Computed values

Rh adatom on Mo(110) | r2SCAN+rVV10 | distance to the nearest Mo atom (at the easiest hop's saddle) 2.38 Å | height above the clean surface's outermost atom (at the easiest hop's saddle) 1.87 Å | Bader charge (at the easiest hop's saddle) -0.61 e | magnitude of its Hirshfeld spin moment (at the easiest hop's saddle) 0.00 μB